Compound, System, Functional, Remark, Quadrupole coupling C_Q of ¹⁷O [MHz]
amorphous InGaZnO4 (cooled at 270 K/ps), "O atom (bonded to 3 Ga; 3.75 Å from the defect) at interstitial H (charge -1; as a hydroxyl; nearest metals In at 2.5 Å, In at 2.5 Å, In at 2.8 Å, Zn at 2.8 Å and In at 3.0 Å)", HSE06 on r²SCAN geometries, "such values missed their lab check; a learned potential made the glass; metals trap two of the electrons, and in HSE06 such forms are almost never as stable as charge +1", 6.67